a-HfO2 (F coverage: 6.7 nm⁻²), reaction [C2H6N]* + MoO2Cl2 → Cl* + [C2H6N]MoO2Cl at a full inhibitor layer of (dimethylamino)trimethylsilane (bound by SiMe3(NMe2) + F* → C2H6N* + SiC3H9F; 2.5 per nm²), less one molecule per cell,, cell footprint 1.19 nm², gas pressure set to 10 Pa
functional: transition-state theory on ωB97M-V//r²SCAN+rVV10
remark: not checked against measurements; one patch of a glass that a learned potential made; the slab has a lower form; with estimated vibrations
lg(k/s⁻¹) for the reaction starting from the adsorbed state, 400 °C: -3.3